First-principles data

| formula | space group | system | method | remark | result |
|---|---|---|---|---|---|
| MgCaBa | I4mm | (110) in-plane biaxial strain of -1% | PET-OMat-S (machine-learned potential) | - | strain-induced change in total energy 0.938 meV/atom; mean in-plane stress (negative in compression) -0.357 GPa |
| Na2HgSe2 | I4/mmm | +0.8% biaxial strain in the (001) plane | PET-OMat-S (machine-learned potential) | - | strain-induced change in total energy 0.517 meV/atom; mean in-plane stress (negative in compression) 0.331 GPa |
| Li2Ga2Se3Te | C2 | -1% biaxial strain in the (010) plane | DFT-r2SCAN | - | strain-induced change in total energy 0.898 meV/atom; mean in-plane stress (negative in compression) -0.590 GPa |
| lithium niobite (NbLiO2) | - | ε_[11-20] = -3%, uniaxial | PET-OMat-S+D3(BJ) (machine-learned potential) | - | strain-induced change in total energy 10.93 meV/atom; stress along the uniaxial loading direction (positive for tension) -12.24 GPa |
| Rb2K2SeS | Pmn21 | -1% biaxial strain in the (010) plane | DFT-r2SCAN | - | strain-induced change in total energy 0.840 meV/atom; mean in-plane stress (negative in compression) -0.396 GPa |
| TiSi3C4 | Pmm2 | (001) in-plane biaxial strain of +0.5% | SevenNet-l3i5 (machine-learned potential) | - | strain-induced change in total energy 0.401 meV/atom; mean in-plane stress (negative in compression) 1.169 GPa |
| kesterite Cu2ZnGeS4 | I-4 | +1.5% biaxial strain in the (110) plane | MACE-MPA-0+D3(BJ) (machine-learned potential) | - | strain-induced change in total energy 3.658 meV/atom; mean in-plane stress (negative in compression) 2.109 GPa |
| Al2B2P3As | P3m1 | +3% shear, axes [0001] and [11-20] | BEEF-vdW | - | strain-induced change in total energy 2.140 meV/atom; τ 1.371 GPa |
| BaSb2Al2O7 | R32 | ε_[11-20] = +2.4%, uniaxial | PET-OMat-S (machine-learned potential) | - | strain-induced change in total energy 2.909 meV/atom; stress along the uniaxial loading direction (positive for tension) 2.192 GPa |
| InY5N6 | P2/m | (010) in-plane biaxial strain of +2.4% | PET-OMat-S (machine-learned potential) | - | strain-induced change in total energy 15.89 meV/atom; mean in-plane stress (negative in compression) 7.209 GPa |
| ThNBr | P4/nmm | -1.5% biaxial strain in the (001) plane | DFT-PBEsol | doubtful: it relaxed to a cell whose proportions differ from the given one's by over 8% | strain-induced change in total energy 3.966 meV/atom; mean in-plane stress (negative in compression) -1.988 GPa |
| RbLiCl2 | P4/nmm | +2.4% uniaxial strain along [001] | DFT-r2SCAN | - | strain-induced change in total energy 1.752 meV/atom; stress along the uniaxial loading direction (positive for tension) 0.862 GPa |
| alpha-Bi2SeO5 | - | biaxially strained by +4.5% in the (001) plane, cell otherwise fixed | r2SCAN+D3(BJ) | - | strain-induced change in total energy 16.03 meV/atom; mean in-plane stress (negative in compression) 2.913 GPa |
| NbHfLaO6 | P-31c | (0001) in-plane biaxial strain of -1% | r2SCAN-L | - | strain-induced change in total energy 2.848 meV/atom; mean in-plane stress (negative in compression) -2.963 GPa |
| SrCO3 | R3m | -2.25% biaxial strain in the (11-20) plane, other dimensions held | DFT-r2SCAN | - | strain-induced change in total energy 6.939 meV/atom; mean in-plane stress (negative in compression) -3.545 GPa |
| SnGeSi | P-3m1 | (0001) in-plane biaxial strain of +4.5% | GFN1-xTB (tight binding) | - | strain-induced change in total energy 32.79 meV/atom; mean in-plane stress (negative in compression) 4.469 GPa |